Formula; System; Theory; Remark; Result
aqueous-phase reaction between H2O2 and Zr(OH)3(OZrF(OH)2) producing ZrF(OH)2(OOH) and Zr(OH)4; undissociated molecules at 1 mol/L in pure water, no explicit solvent; ωB97M-V/SMD//B3LYP-D4; checked against only a few measurements; "Gibbs free energy of reaction at 25 °C 5.1 kJ/mol; reaction electronic energy 17.1 kJ/mol"
aqueous-phase reaction between HCl and Ge(OH)3(NHGeH3) forming GeH3(NH2) and GeCl(OH)3; undissociated molecules at 1 mol/L in pure water, no explicit solvent; ωB97M-V/SMD//B3LYP-D4; checked against only a few measurements; "Gibbs free energy of reaction at 25 °C -40.9 kJ/mol; reaction electronic energy -42.6 kJ/mol"
the aqueous reaction H2O2 + Sn(OH)3(OSn(OH)3) → Sn(OH)3(OOH) + Sn(OH)4; undissociated molecules at 1 mol/L in pure water, no explicit solvent; LC-ωPBE-D3(BJ)/SMD//B3LYP-D4; checked against only a few measurements; Gibbs free energy of reaction at 25 °C 11.4 kJ/mol
aqueous reaction HOOCCOOH + Ti(OH)3(NHTi(OH)3) → Ti(OH)3(OC(O)(C(O)(OH))) + Ti(OH)3(NH2); undissociated molecules at 1 mol/L in pure water, no explicit solvent; ωB97M-V/C-PCM//B3LYP-D4; checked against only a few measurements; Gibbs free energy of reaction at 25 °C -82.8 kJ/mol